We ran r²SCAN on an In atom (bonded to 5 O; to 6 O without the defect; 2.04 Å from the defect) at an O vacancy holding one H (charge -1; as H on metal; the missing O was bonded to 1 In and 2 Ga; nearest metals Ga at 1.7 Å, Ga at 1.9 Å, In at 2.0 Å, In at 3.2 Å and Ga at 3.2 Å) in amorphous In-Ga oxide (In:Ga = 3:1) (remark: such values missed their lab check, which had only other elements; a learned potential made the glass; it may ionize in a larger cell; metals trap two of the electrons, and in HSE06 such forms are almost never as stable as charge +1; the sign means little, as η is near 1) and found that its ¹¹⁵In C_Q is -111 MHz and its quadrupolar asymmetry parameter η$_{Q}$ is 0.95.
When the Ge–Si bond-breaking reaction in the etching of SiGe by aqueous HF$_{2}$⁻ with NH$_{4}$⁺, modeled by the Ge(SiH$_{3}$)(OH)$_{2}$-SiH$_{3}$ cluster (1 M pre-complexed etchant, +3 explicit H2O, associative route) is calculated with ωB97M-V/SMD//B3LYP-D4 (remark: this method missed its lab check), the electronic energy change on forming the reactant complex from the isolated reactants is -52.7 kJ/mol, the ΔE$_{elec}$ of TS1 (Ge-F formation) vs. separated reactants is -9.9 kJ/mol, the electronic energy ΔE of the first intermediate (an adduct) with the separated reactants as zero is -26.0 kJ/mol, the relative electronic energy of TS2 (Ge-Si scission, separated reactants as zero) is 79.6 kJ/mol, the electronic energy of the bond-cleaved second intermediate (new substituent at the center) measured from the reactants at infinite separation is 75.5 kJ/mol and the ΔE(TS3, H transfer) relative to isolated reactants is 90.4 kJ/mol.
We ran r²SCAN+rVV10 on the reaction Si3H8 → SiH(SiH3)2* + H* on buckled-dimer p(2×2) phase of the clean (100) face of silicon (1.18 nm² supercell) (remark: this method missed its lab check on barriers; a lower path may exist; an unconfirmed saddle; the saddle may be that of another motion) and found that its barrier height measured from the adsorbed state is 0.09 eV and its saddle-point energy relative to the isolated reactants is -0.68 eV.
When AlH$_{3}$(N(CH$_{3}$)$_{3}$)/W(110) is calculated with RPBE//rev-vdW-DF2 (remark: the same calculation in rev-vdW-DF2 missed its lab check on binding energies), the harmonic Gibbs free energy of adsorption at 10 Pa and 200 °C is -1.55 eV, the harmonic Gibbs free energy of adsorption at 10 Pa and 300 °C is -1.28 eV and the harmonic Gibbs free energy of adsorption at 10 Pa and 400 °C is -1.01 eV.
We ran ωB97M-V//ωB97X-D3(BJ) on the gas-phase dissociation IrOCl2⁺ → IrOCl⁺ + Cl (remark: not checked against measurements) and found that its dissociation energy at 0 K is 3.24 eV.
When the band of the bend of OH bonded to Si (mixed with the Si-O stretch of OH bonded to Si; one mode per cell) at the reacting site before the step O-HfCl3* + H2S → O-HfCl2(SH)* + HCl (earlier: HfCl4 binds at O-H and loses Cl as HCl) on hydroxylated α-cristobalite SiO$_{2}$(101) (single silanols, 4.9 OH/nm²) (cell area 1.6 nm²) is calculated with GGA-PBEsol (remark: not checked against measurements; rough, from few k-points), the integrated IR absorption intensity per cell, summed over both in-plane polarisations is 210 km/mol.
When a surface O atom (bonded to 2 H and Hf; 0.5 Å above the adsorbate-free surface's top heavy atom) beside intact adsorbed CoCp(CO)2 on hydroxylated monoclinic HfO2(-111), with 2.3 terminal OH and 2.3 bridging OH per nm² (coverage 0.76 per nm²) is calculated with r²SCAN+rVV10 (remark: a bond of the surface opens), the shortest O–H bond length is 0.96 Å, the maximum O–H bond length is 0.97 Å and the bonded O–Hf distance is 2.30 Å.
When the reaction TiCpCl3* + SiI3* → TiCpCl2* + SiClI3* on Si-terminated TiSi(210) (axes b < c < a) is calculated with harmonic transition-state theory on RPBE//rev-vdW-DF2 (remark: an adsorbate has partly split; a lower path, on which other bonds change too, may exist; a much lower path may exist; further bonds break past the saddle), the log10(k$_{f}$/s⁻¹) at 200 °C, per site at unit coverages is 0.4, the log10(k$_{f}$/s⁻¹) at 300 °C, per site at unit coverages is 2.4, the log10(k$_{f}$/s⁻¹) at 400 °C, per site at unit coverages is 3.9 and the log₁₀(k_−1/s⁻¹), reverse step, per site with θ = 1 for each reacting adsorbate, T = 300 °C is 2.1.
When the formation of the [CrO$_{3}$(OH)]⁻ anion by H⁺ release from aqueous [CrO$_{2}$(OH)$_{2}$] is calculated with r²SCAN-D4/SMD//B3LYP-D4 with no outer waters and a literature proton hydration energy (remark: the same calculation in ωB97M-V/SMD missed its lab check; the method's mean absolute error on like measurements is 4.0 log units), the −log₁₀ K$_{a}$ (T = 25 °C) is -3.7.
When an O atom (neighbours Zn at 1.98 Å (which has 4 O), In at 2.11 Å (6 O), In at 2.14 Å (3 O), Zn at 2.22 Å (4 O); 3.5 Å from the defect) at an O vacancy holding one H (charge 0; as H on metal; the missing O was bonded to 1 In and 3 Zn; nearest metals In at 1.6 Å, Zn at 2.2 Å, Zn at 2.3 Å, Zn at 3.0 Å and In at 3.2 Å) in amorphous InGaZnO4 is calculated with HSE06 on r²SCAN geometries (remark: a learned potential made the glass; it may ionize in a larger cell; this form is never the stable one in HSE06), the local s spin magnetization inside the PAW sphere is 0.008 electrons and the p contribution to the atom's net spin in its projector augmented-wave (PAW) sphere is 0.038 electrons.
We ran rev-vdW-DF2 on the reaction Mo((CH3)3CN)Cl2* → MoCl2* + (CH3)3CN* on Mo(110) (remark: this method puts whole depositions too far uphill; a bond is so stretched that an adsorbate may be little more than its pieces) and found that its reaction energy for separately adsorbed reactants and products is -0.88 eV.
When CH$_{3}$O(ads) → HCHO(ads) + H(ads) on the Co(0001) surface is calculated with optB88-vdW//rev-vdW-DF2 (remark: the same calculation in rev-vdW-DF2 missed its lab check), the intrinsic activation energy of the surface step, from the adsorbed reactant is 1.00 eV.
When an F atom (bonded to C; one of 3 alike) of gaseous 2,2,2-trifluoroethanol (CF3CH2OH) (isolated molecule) is calculated with r²SCAN ΔSCF on r²SCAN+rVV10 geometries, the F 1s XPS binding energy on the vacuum scale with single-line experimental calibration is 694.18 eV, the F 1s BE shift (reference: F attached to H in HF vapor) is -0.13 eV, the F 1s CLS in the initial-state approximation, relative to F bonded to H in isolated HF molecules is 1.24 eV and the electronic relaxation part of the fluorine 1s XPS shift, referenced to F attached to H in HF vapour is -1.37 eV.
We ran PBEsol on rescaled r²SCAN geometries on the Ti_Ir-C_i pair in Ir in Fm$\bar{3}$m, #225 (108-site supercell, pair separation 4.31 Å, 1 common host neighbor, C coordinated by 6 Ir) (remark: not checked against measurements; the interaction reaches far, so further shells and periodic images may matter) and found that its E$_{b}$ (positive if bound) is 0.097 eV.
When a 5-layer stack of WSe2 in AbA BaB CbC BcB CbC stacking (site order: bottom to top, uppercase = anion) is calculated with r²SCAN+rVV10 (remark: not checked against measurements), the interlayer binding energy per unit area per interface is 22.37 meV/Å^2, the electrostatic potential of the top vacuum region relative to the bottom one is 48.4 mV and the 2D polarization P$_{z}$ (+z upward, normal to the layers) is 0.429 pC/m.
We ran HSE on O vacancy in monoclinic HfO$_{2}$(010) stack with TiN(001) electrodes and 3.7 extra O per nm² (d = 2.0 Å from the electrode's outermost plane, interface 1, 2 Hf + 1 Ti coordination, 9.4×10¹³ cm^-2) (remark: one site in one model; only metastable here; includes a wider rearrangement of the stack; only its sign was checked against measurements) and found that its ΔSBH for electrons (positive = increase in effective work function) is -0.33 eV.